DFT results

bare Cu(111), reaction C4H10O3P* → C4H9* + HO3P* at a full inhibitor layer of butylphosphonic acid (bound by BuPO3H2 → PC4H10O3* + ½ H2; 5.4 per nm²), 1.48 nm² cell
functional: r2SCAN+rVV10
remark: a surface atom is also pulled from its site; other bonds change too
dTS(P–C) of the bond cleaved in the reaction: 2.38 Å
lower bound on the saddle-point imaginary frequency: 65 cm-1